| Formula | Symmetry | Case | Theory | Calculated smallest direct gap [eV] |
|---|---|---|---|---|
| Na2TaBiO6 | R3 | +0.8% biaxial strain in the (10-10) plane | DD-r2SCANH | 3.450 |